DFT results

α-TeO2 (P41212, no. 92), point defect F_O
functional: HSE06
shortest F–Te bond length, q = +1: 1.96 angstrom
off-center displacement of F (charge state +1): 0.22 angstrom
shortest F–Te bond length, q = -1: 2.11 angstrom
off-center displacement of F (charge state -1): 1.12 angstrom